Calculated properties

Calculations on neutral Vac_Ru (next to 3 Ga and 6 U) in Ga1 Ru1 U1 [P31m] (periodic cell with 27 atoms) with DFT (r2SCAN) (remark: doubtful) yield a net spin moment of the cell of 12.82 μB.
With DFT (PBEsol), we obtain for Mg_Sc (12-fold site) in Pd4 Sc5 Si6 [C2/m] (1 of 10 replaced) a density of states within about 0.4 eV of the Fermi level of 0.369 states/eV per atom.